DFT results

YSc2N3 in P-3m1 was studied in LAK, where its density of states within about 0.4 eV of the Fermi level equals 0.009 states/eV per atom.
Within HSE06, the point defect C(i)^0 in YAu8Al4 in C2/m, No. 12 (26-site supercell) is found to have a density of states within about 0.4 eV of the Fermi level of 0.257 states/eV per atom.